With r2SCAN+U, we obtain for TiTbLa2O6 in P2_1/c a volumetric mass density of 6.87 g cm⁻³ and an E_hull (compound itself excluded from the hull) of 43 meV per atom. With r²SCAN, we obtain for Sr4SiSe2 in C2/m (spin polarisation off) a volumetric mass density of 3.69 g cm⁻³, a cohesive energy Ec of 3.86 eV atom⁻¹ and a D(EF) of 0.042 per eV per atom. Calculations on Mn2NdLaAs2Te2 in P2_1/m with r2SCAN+rVV10 yield a volumetric mass density of 6.15 g cm⁻³ and an E_hull (compound itself excluded from the hull) of 9 meV per atom. Calculations on VAuCl6 in P2_1/c with r2SCAN+U+rVV10 yield a volumetric mass density of 3.92 g cm⁻³ and an E_hull (compound itself excluded from the hull) of 6 meV per atom. Calculations on CrMgN2 in R-3m with r²SCAN yield a volumetric mass density of 4.71 g cm⁻³, an E_hull (compound itself excluded from the hull) of 32 meV per atom and a cohesive energy Ec of 4.53 eV atom⁻¹. With r2SCAN+rVV10, we obtain for Sn2O in P4_2/mcm a volumetric mass density of 6.89 g cm⁻³, an E_hull (compound itself excluded from the hull) of 207 meV per atom, a cohesive energy Ec of 4.03 eV atom⁻¹ and a D(EF) of 0.24 per eV per atom. With r²SCAN, we obtain for AuRh5C4 in P3 a volumetric mass density of 9.93 g cm⁻³, an E_hull (compound itself excluded from the hull) of 79 meV per atom and a D(EF) of 0.75 per eV per atom. Calculations on AlGaCo in Cmmm with r²SCAN yield a volumetric mass density of 6.09 g cm⁻³, an E_hull (compound itself excluded from the hull) of 70 meV per atom, a cohesive energy Ec of 4.01 eV atom⁻¹ and a D(EF) of 0.33 per eV per atom. With r²SCAN, we obtain for Ag2CuF6 in Pnnn a volumetric mass density of 5.10 g cm⁻³, an E_hull (compound itself excluded from the hull) of 47 meV per atom and a cohesive energy Ec of 3.12 eV atom⁻¹. Calculations on HfYGe2N5 in Pmc2_1 with r²SCAN yield a volumetric mass density of 6.90 g cm⁻³, an E_hull (compound itself excluded from the hull) of 110 meV per atom and a cohesive energy Ec of 5.59 eV atom⁻¹. Calculations on MoRuZnYBa4O12 in Pmmn with r2SCAN+U+rVV10 yield a volumetric mass density of 6.55 g cm⁻³ and an E_hull (compound itself excluded from the hull) of 10 meV per atom. Calculations on Sn3Sc2Ba in P6/mmm with r²SCAN yield a volumetric mass density of 5.62 g cm⁻³, an E_hull (compound itself excluded from the hull) of 83 meV per atom, a cohesive energy Ec of 3.98 eV atom⁻¹ and a D(EF) of 0.48 per eV per atom.